amorphous Si3N4 with 4.3 NH2 and 4.3 NH per nm², reaction N-H* + Mo(NMe2)4 → N-Mo(NMe2)3* + HNMe2 (Mo(NMe2)4 = tetrakis(dimethylamido)molybdenum) at a full inhibitor layer of acetylacetone (enol) (bound by Hacac + NH2* → C5H7O2* + NH3; 3.4 per nm²), 1.16 nm² cell | HSE06-D3(BJ)//r2SCAN+rVV10 (remark: not checked against measurements; from a constrained structure, not a true saddle; its edge-sharing tetrahedra may be unusually reactive; its electronic state is in doubt; one patch of a glass that a learned potential made; the slab has a lower form) | energy of the transition state with respect to the separated reactants 7.00 eV | ETS − EIS, with the adsorbed state as initial state (IS) 7.55 eV | TS energy on the inhibited surface relative to that on the uninhibited surface, each at its best site 7.20 eV
amorphous Al2O3 with 7.2 OH per nm², reaction [C2H5O]* + Ru(EtCp)2 → EtCp* + [C2H5O]Ru(EtCp) (Ru(EtCp)2 = bis(ethylcyclopentadienyl)ruthenium) at a full inhibitor layer of ethanol (bound by EtOH + OH* → C2H5O* + H2O; 5.4 per nm²), less one molecule per cell,, 1.11 nm² cell | r2SCAN+rVV10 (remark: not checked against measurements; a higher saddle may lie on the way; from a constrained structure, not a true saddle; one patch of a glass that a learned potential made; the products lie above the transition state; the slab has a lower form) | energy of the transition state with respect to the separated reactants 3.45 eV
OH-terminated amorphous SiO2 (4.1 OH nm⁻²), reaction Ru(dmbd)(CO)3 → Ru(dmbd)(CO)2* + CO (Ru(dmbd)(CO)3 = tricarbonyl(2,3-dimethylbutadiene)ruthenium) at a full inhibitor layer of bis(dimethylamino)dimethylsilane (bound by SiMe2(NMe2)2 + H* → SiC4H12N* + C2H7N; 2.1 per nm²), surface cell area 1.45 nm² | ωB97M-V//r2SCAN+rVV10 (remark: not checked against measurements; one patch of a glass that a learned potential made; the slab has a lower form) | energy of the transition state with respect to the separated reactants 1.04 eV | ETS − EIS, with the adsorbed state as initial state (IS) 1.85 eV | reaction energy to the adsorbed products, relative to the separated reactants 0.72 eV | E(separated products) − E(separated reactants) 0.88 eV
pristine Ru(0001), reaction [C2H5O]* + Ru(chd)(CO)3 → [C2H5O]Ru(chd)(CO)2* + CO (Ru(chd)(CO)3 = tricarbonyl(1,3-cyclohexadiene)ruthenium) at a full inhibitor layer of ethanol (bound by EtOH → C2H5O* + ½ H2; 5.7 per nm²), surface cell area 1.57 nm² | optB88-vdW//r2SCAN+rVV10 (remark: not checked against measurements; the top may be a constrained point on the way into the layer) | energy of the transition state with respect to the separated reactants 2.03 eV
amorphous HfO2 with 6.7 OH per nm², reaction TiCl4 → TiCl3* + Cl*, 1.19 nm² cell | rev-vdW-DF2//r2SCAN+rVV10 (remark: r2SCAN+rVV10 missed its lab check on barriers; a lower path may exist; a proton moves first, over the path's highest saddle; one patch of a glass that a learned potential made; other bonds change too) | transition-state energy (relative to the separated reactants, after a proton's move) -1.17 eV
pristine W(110), reaction [C7H5O]* + HfCp(NMe2)3 → NMe2* + [C7H5O]Hf(C5H5)(NMe2)2* (HfCp(NMe2)3 = (cyclopentadienyl)tris(dimethylamido)hafnium) at a full inhibitor layer of benzaldehyde (bound by benzaldehyde → C7H5O* + ½ H2; 2.0 per nm²), surface cell area 1.48 nm² | optB88-vdW//r2SCAN+rVV10 (remark: not checked against measurements) | energy of the transition state with respect to the separated reactants 0.77 eV | ETS − EIS, with the adsorbed state as initial state (IS) 1.78 eV | reaction energy to the adsorbed products, relative to the separated reactants -1.07 eV
pristine Cu(111), reaction HfCp(NMe2)3 → C11H22HfN3* + H* (by C-H scission; HfCp(NMe2)3 = (cyclopentadienyl)tris(dimethylamido)hafnium) at a full inhibitor layer of pivalic acid (bound by tBuCOOH → C5H9O2* + ½ H2; 3.4 per nm²), less one molecule per cell,, surface cell area 1.48 nm² | rev-vdW-DF2//r2SCAN+rVV10 (remark: not checked against measurements; an unconfirmed saddle; the inhibitors move aside, over an unknown barrier) | energy of the transition state with respect to the separated reactants 0.73 eV | ETS − EIS, with the adsorbed state as initial state (IS) 1.66 eV | TS energy on the inhibited surface relative to that on the uninhibited surface, each at its best site 1.08 eV
TiN (100), bare, reaction MoO2Cl2 → MoO2Cl* + Cl* at a full inhibitor layer of trichloro(propyl)silane (bound by Si(nPr)Cl3 → SiC3H7Cl2* + Cl*; 1.7 per nm²), less one molecule per cell,, surface cell area 1.78 nm² | optB88-vdW//r2SCAN+rVV10 (remark: not checked against measurements; its electronic state is in doubt) | energy of the transition state with respect to the separated reactants -2.86 eV | ETS − EIS, with the adsorbed state as initial state (IS) 1.05 eV | TS energy on the inhibited surface relative to that on the uninhibited surface, each at its best site 0.62 eV | reaction energy to the adsorbed products, relative to the separated reactants -3.02 eV
amorphous SiBCN with 8% H (modelled as Si28B24N54C8H10), reaction B-C + H2 → B-H + H-C of one molecule with one B-C bond, at one 1.55 Å bond picked as typical, with the attacked B bonded to 2 N and 1 C, and the leaving C to 2 B and 2 Si at angles of 99°, 111° and 118° to the bond | r2SCAN+rVV10 (remark: barely checked against measurements; the glass is a bond-switching model; other bonds change too; this glass's gap and easiest reactions may be those of defects; probably about 0.2 eV too low, to judge by coupled cluster on molecules) | energy of the activated complex relative to the free gas and the bare glass 2.06 eV | barrier to reaction from the molecule's energetically most favourable state beside the bond 2.18 eV
vitreous ZrO2, reaction Zr-O + H2O → Zr-OH + H-O of one molecule with one Zr-O bond, site selected for a low-lying product state, Zr–O distance 1.96 Å, first shell of 6 O for the attacked Zr and 2 Zr for the leaving O, Zr–O–Zr = 146° | r2SCAN+rVV10 (remark: barely checked against measurements; a learned potential made the glass; other bonds change too; probably about 0.2 eV too low, to judge by coupled cluster on molecules; the search is unsure in glasses with a metal; the attacked bond doesn't fully break) | energy of the activated complex relative to the free gas and the bare glass -0.28 eV | barrier to reaction from the molecule's energetically most favourable state beside the bond 0.55 eV
pristine Mo(110), reaction MoO2Cl2 → MoO2Cl* + Cl* at a full inhibitor layer of butylphosphonic acid (bound by BuPO3H2 → PC4H10O3* + ½ H2; 5.9 per nm²), less one molecule per cell,, surface cell area 1.54 nm² | rev-vdW-DF2//r2SCAN+rVV10 (remark: not checked against measurements; the reference layer relaxed to a lower form; the top may be a constrained point on the way into the layer) | energy of the transition state with respect to the separated reactants 0.88 eV
OH-terminated amorphous TiO2 (4.1 OH nm⁻²), reaction O-[C3H9Si]* + Ti(NMe2)4 → O-Ti(NMe2)3* + [C3H9Si]NMe2 (Ti(NMe2)4 = tetrakis(dimethylamido)titanium) at a full inhibitor layer of (dimethylamino)trimethylsilane (bound by SiMe3(NMe2) + H* → SiC3H9* + C2H7N; 3.4 per nm²), surface cell area 1.46 nm² | HSE06-D3(BJ)//r2SCAN+rVV10 (remark: not checked against measurements; an unconfirmed saddle; one patch of a glass that a learned potential made) | energy of the transition state with respect to the separated reactants 1.62 eV | ETS − EIS, with the adsorbed state as initial state (IS) 2.33 eV